1. WMoS4 (tungsten molybdenum sulfide) [P-6m2]: GFN1-xTB (tight binding) (remark: doubtful: it relaxed to a cell whose proportions differ from the given one's by over 8%) minimum optical phonon frequency ω_min at the Γ point (imaginary modes negative) 22.71 cm^-1
2. Ag2TeCl6 [R-3]: r2SCAN+D3(BJ) minimum optical phonon frequency ω_min at the Γ point (imaginary modes negative) 21.15 cm^-1
3. CoNi3Pd2 [P2/m]: GGA-PBEsol minimum optical phonon frequency ω_min at the Γ point (imaginary modes negative) 77.18 cm^-1
4. HfV2WN4 (hafnium vanadium tungsten nitride) [Pmm2]: GGA-PBEsol minimum optical phonon frequency ω_min at the Γ point (imaginary modes negative) 151.8 cm^-1